First-principles data

Q: What does r²SCAN+rVV10 give for B3 magnesium telluride(1 1 0)?
A: The ionization energy is 6.11 eV.

Task: estimate the r²SCAN+rVV10 result for Fr2SrCdAt6(1 0 0) in P2_1/c, no. 14.
Answer: ionization energy 5.61 eV

Task: estimate the r2SCAN result for Ba2Sb2Te5(0 1 1) in P2_12_12_1, no. 19.
Answer: ionization energy 5.02 eV

Q: What does r²SCAN+D4 give for the (10-11) surface of S in R-3?
A: The ionization energy is 5.92 eV.